monolayer Bi2Se3 supported on a monolayer of polar α-phase In2Se3, 1×1 on 1×1 supercell, polar layer strained to match, on reversing its polarization from pointing away from Bi2Se3 to pointing toward it | rev-vdW-DF2 with spin-orbit coupling (remark: not checked against measurements; rough, as the gap is nearly or fully closed) | change in the mean electrostatic potential at Bi2Se3's atoms relative to the polar layer's: 0.870 V